Computed values

Within DFT-HSE06, MgCrRh₄Ga₂ (P4/mmm) is found to have a computed band gap of 0.00 eV.
CoFe₈Pt₃ (P2/m) was studied in SevenNet-0 (machine-learned potential), where its volume per atom equals 12.9 Å³ per atom.